Computed values

r²SCAN+rVV10 run on CO on Ge(100)-(2×1) with each dimer atom capped by a single Cl, intact molecule, surface coverage 0.78 nm^-2 finished: deformation energy of the surface = 0.00 eV, deformation energy of the adsorbate = 0.00 eV, interaction energy of the deformed adsorbate and surface = -0.10 eV, nonlocal dispersion term of the adsorption energy = -0.07 eV, zero-point energy change on adsorption = 0.01 eV, highest harmonic wavenumber of the adsorbate = 2190 cm-1
HSE06 on r²SCAN geometries run on a-InGaZnO (In:Ga:Zn = 1:4:1), O atom (bonded to 1 In, 1 Ga and 1 Zn; 3.22 Å from the defect) at an O vacancy (charge 0; the missing O was bonded to 3 Ga; nearest metals Ga at 1.6 Å, Ga at 1.7 Å, Ga at 2.4 Å, Ga at 2.8 Å and Ga at 3.2 Å) (remark: such values missed their lab check; a learned potential made the glass) finished: quadrupole coupling C_Q of ¹⁷O = 5.48 MHz
B2GP-PLYP-D3(BJ)//ωB97X-D3(BJ) run on the gas-phase dissociative ionization e⁻ + RhCp(CO)(PF3) → RhCp(CO) + PF3⁺ + 2 e⁻ (remark: not checked against measurements; a ground state's spin is unsure) finished: thermochemical threshold energy at 0 K = 13.89 eV
transition-state theory on optB88-vdW//r²SCAN+rVV10 (no better than guessing on published processes) run on clean Ru(0001) surface versus an a-HfO2 surface with 6.7 OH groups per nm², initial uptake of HfCl4 after the inhibitor 2,2,6,6-tetramethyl-3,5-heptanedione (enol) (100 Pa; a layer with a one-molecule gap in each cell wherever it stays), precursor pressure of 10 Pa (remark: r2SCAN+rVV10 missed its lab check on sticking probabilities; first steps on ideal surfaces, not a film's selectivity; one patch of a glass that a learned potential made; this approach missed its lab check on selectivity; uptake on Ru(0001) is rough) finished: log10 of the uptake rate on Ru(0001) over that on HfO2 (150 °C) = 0.0, log10 of the uptake rate on Ru(0001) over that on HfO2 (250 °C) = 0.0
r²SCAN+rVV10 run on bare amorphous InGaZnO4, reaction HfCl3* → HfCl2* + Cl* (further dissociation; following HfCl4 → HfCl3* + Cl*; the grafted Hf is bonded to three O of the surface), 1.16 nm² cell (remark: one patch of a glass that a learned potential made) finished: highest occupied level of the slab (before the step, relative to vacuum) = -7.49 eV, lowest unoccupied level of the slab (before the step, relative to vacuum) = -5.67 eV
optB88-vdW//rev-vdW-DF2 run on CH2C(O)CHCO on the (0001) surface of ruthenium (remark: the same calculation in rev-vdW-DF2 missed its lab check) finished: formation energy (against CH4(g), H2O(g) and H2(g)) = 3.55 eV
PBEsol ΔSCF on HSE06 geometries run on a-SiO2-coated a-InGaZnO4, mean line of the regular Ga atoms inside the amorphous InGaZnO4 in a stack (remark: one small model of the interface) finished: difference of the Ga 2p binding energy from that of gaseous GaCl3 (the solid's counted from the valence band maximum of amorphous InGaZnO4, and the gas's from the vacuum level) = -10.08 eV
LC-ωPBE-D3(BJ)/SMD//B3LYP-D4 run on cleavage of the Si–O bond in Si(OSiH3)(CH3)2-OSiH3, a molecular model of low-k organosilicate glass, by the OH⁻ ion in water, associative attack at 1 molar etchant, with 3 more water molecules included explicitly (remark: this method missed its lab check) finished: Gibbs energy of the reactant complex relative to the separated reactants (25 °C) = 37.6 kJ/mol, Gibbs energy of the first transition state relative to the separated reactants (Si-O forms, 25 °C) = 72.9 kJ/mol, Gibbs energy of the intermediate relative to the separated reactants (adduct, 25 °C) = 53.1 kJ/mol, Gibbs energy of the second transition state relative to the separated reactants (Si-O breaks, 25 °C) = 65.6 kJ/mol, Gibbs energy of the product complex relative to the separated reactants (25 °C) = 7.7 kJ/mol
r²SCAN with semicore states run on amorphous InGaO_x (In/Ga = 1/2), O atom (bonded to 3 Ga at 1.82 to 1.91 Å), pristine structure from quench run 1 (remark: such values missed their lab check; a learned potential made the glass) finished: quadrupole coupling C_Q of ¹⁷O = 5.69 MHz
optB88-vdW//r²SCAN+rVV10 run on pristine Mo(110), reaction Mo(NMe2)4 → C8H23MoN4* + H* (by C-H scission; Mo(NMe2)4 = tetrakis(dimethylamido)molybdenum) at a full inhibitor layer of acetylacetone (enol) (bound by Hacac → C5H7O2* + ½ H2; 3.3 per nm²), less one molecule per cell,, 1.54 nm² surface unit cell (remark: not checked against measurements) finished: reaction energy (from the separated reactants to the adsorbed products) = -0.98 eV
DFT-r2SCAN run on an O dangling bond (backed by one Si) with added H near the interface of SiO2 on the polar faces of 4H-SiC, 3.3 Å into the amorphous SiO2 from interface 1, the Si face, (0001), of 4H-SiC against SiO2 (remark: one site in one model; shallow levels aren't counted; a lower structure may be missing) finished: stable charge across the gap of 4H-SiC = 0.00 e
PBE0-D3(BJ) on r²SCAN+rVV10 geometries run on amorphous phase of Al2O3, reaction Al-O + HF → Al-F + H-O of one molecule with one Al-O bond, for one 1.68 Å Al–O bond selected for low product energy, attacked Al coordinated by 4 O, leaving O by 2 Al, Al–O–Al angle 125° (remark: a learned potential made the glass; the molecule falls apart with no barrier; the attacked bond doesn't fully break) finished: computed gap of the cell at Γ (in the product) = 6.39 eV
HSE06 ΔSCF on r²SCAN+rVV10 geometries run on (101) surface of α-cristobalite SiO2 with a single-silanol density of 4.9 nm⁻², C atom (in C7H11NZr; bonded to 3 H and N; one of 2 alike) of the adsorbed product of the step O-Zr(C5H5)(NMe2)2* + H → O-Zr(C5H5)(NMe2)* + HNMe2 (earlier: ZrCp(NMe2)3 binds at O-H and loses NMe2 as HNMe2), θ = 0.61 nm⁻² (remark: its lab check passed, but had no case like this; the product may have lower forms) finished: core-level C 1s binding energy (from the vacuum level of the adsorbate-free surface, calibrated to one measured line) = 290.44 eV
ωB97M-V//PBE0-D3(BJ) run on the gas-phase reaction WF6(OH2) → WF6 + H2O (remark: this method missed its lab check; a ligand is only loosely held) finished: bond dissociation enthalpy at 298 K = 3.3 kJ/mol, Gibbs energy of reaction at 298 K and 1 bar = -15 kJ/mol, Gibbs energy of reaction at 500 K and 1 bar = -31 kJ/mol, Gibbs energy of reaction at 700 K and 1 bar = -47 kJ/mol
DFT-HSE06 run on platinum-electrode stack, Pt(111)/a-ZrO2/Pt(111), with one oxygen vacancy, interface #1, 2.1 Å from the electrode's outermost atomic layer, first shell of 1 Pt and 3 Zr, 9.9×10¹³/cm² (remark: one site in one model; run without spin) finished: number of Bader electrons that the electrode gains from the defect = 0.91
DFT-r2SCAN run on ScCu4Sn intermetallic [F-43m], r²SCAN geometry (remark: the lattice has imaginary phonons at 295 K in one or more functionals) finished: ballistic conductance per area (across the (001) plane) = 0.588 ×10¹⁵ S/m², ballistic conductance per area (across the (110) plane) = 0.606 ×10¹⁵ S/m², ballistic conductance per area (across the (111) plane) = 0.616 ×10¹⁵ S/m²